Simulation summary

Calculations on the (0 2 1) orthorhombic Hf3SnC surface (Cmcm) with r2SCAN yield a surface energy of 2.00 J/m2.
With r2SCAN, we obtain for the (1 0 2) tetragonal LaIr2Al2 surface (P4/nmm) a surface energy of 1.64 J/m2.
Calculations on the (3 1 0) tetragonal Tl2HgSnS4 surface (I-42m) with r²SCAN+rVV10 (remark: perhaps lowered by a distortion) yield a surface energy of 0.38 J/m2.
With r2SCAN, we obtain for the (1 1 2) orthorhombic TaFeGe surface (Pnma) a surface energy of 1.89 J/m2.
With r2SCAN, we obtain for the (0 2 1) orthorhombic P2O5 surface (Fdd2) a surface energy of 0.65 J/m2.
With PBEsol, we obtain for the (1 1 1) orthorhombic WMoB surface (Fmmm) a surface energy of 3.46 J/m2.
With r2SCAN, we obtain for the (0 0 1) monoclinic Sc2Ti2N3 surface (C2/m) a surface energy of 2.18 J/m2.
Calculations on the (0 0 1) triclinic Sr5Ti5O13 surface (P-1) with r2SCAN yield a surface energy of 1.12 J/m2.
With r2SCAN, we obtain for the (1 0 2) tetragonal GdAgTe2 surface (P-42_1m) a surface energy of 0.43 J/m2.
With r2SCAN, we obtain for the (1 0 3) stannite Cu2HgSiTe4 surface (I-42m) a surface energy of 0.38 J/m2.
Calculations on the (10-10) hexagonal Co2CuGe2 surface (P-6m2) with r2SCAN (remark: perhaps lowered by a distortion) yield a surface energy of 1.13 J/m2.
Calculations on the (3 2 0) orthorhombic ordered Mg0.5Cd0.5O surface (Pna2_1) with r2SCAN yield a surface energy of 1.20 J/m2.
Calculations on the (1 0 1) triclinic NaNdBr4 surface (P-1) with r²SCAN+rVV10 yield a surface energy of 0.32 J/m2.
With r2SCAN, we obtain for the (1 0 0) fcc Ni surface a surface energy of 2.56 J/m2. Measurements on Ni (Fm-3m) find a mean surface energy of 2.28 J/m² (crystal-vapor).
With r2SCAN, we obtain for the (0001) rhombohedral Fe6ZnInN2 surface (R-3m) a surface energy of 1.50 J/m2.
With r²SCAN+rVV10, we obtain for the (1 1 1) cubic Cs2NaSbBr6 surface (Fm-3m) (remark: may be polar) a surface energy of 0.32 J/m2.
With r2SCAN, we obtain for the (0 0 1) orthorhombic Y5Au2Si2 surface (Cmce) a surface energy of 1.23 J/m2.
With r2SCAN, we obtain for the (111) surface of Ba6ZrO8 (Fm-3m) a surface energy of 0.67 J/m2.
With r2SCAN, we obtain for the (21-31) Chevrel LiMo6Se8 surface (remark: perhaps lowered by a distortion) a surface energy of 0.38 J/m2.
Calculations on the (3 1 -1) monoclinic Mn3In2Cl8 surface (C2/m) with r2SCAN yield a surface energy of 0.14 J/m2.
Calculations on the (3 3 1) cubic Cs2AgYBr6 surface (Fm-3m) with r2SCAN yield a surface energy of 0.21 J/m2.
With r²SCAN+rVV10, we obtain for the (1 1 1) tetragonal Pt2ZnGa surface (P4/mmm) a surface energy of 1.40 J/m2.
With r2SCAN, we obtain for the (1 0 1) tetragonal Fe2NiB surface (I-4) a surface energy of 2.57 J/m2.
With r2SCAN, we obtain for the (210) surface of Hg4Te3S (P-43m) a surface energy of 0.21 J/m2.
Calculations on the (100) surface of GeSiO4 (I-4) with r2SCAN yield a surface energy of 1.20 J/m2.
With r²SCAN+rVV10, we obtain for the (1 1 1) orthorhombic HfZr2N4 surface (Pnma) a surface energy of 2.12 J/m2.
Calculations on the (1 1 0) cubic ordered MgTe0.25S0.75 surface (Pm-3m) with r2SCAN yield a surface energy of 0.34 J/m2.
With r²SCAN+rVV10, we obtain for the (101) surface of Ba2CdTe3 (Pnma) a surface energy of 0.48 J/m2.
With r2SCAN, we obtain for the (0001) hexagonal V4AlGeC2 surface (P-6m2) a surface energy of 2.35 J/m2.
With r2SCAN, we obtain for the (1 1 2) tetragonal SrPd2As2 surface (I4/mmm) a surface energy of 0.69 J/m2.
Calculations on the (1 1 0) L21 Cu2TiAl surface with r2SCAN yield a surface energy of 1.96 J/m2.
Calculations on the (1 1 0) tetragonal CuCd2InS4 surface (I-42m) with PBEsol yield a surface energy of 0.47 J/m2.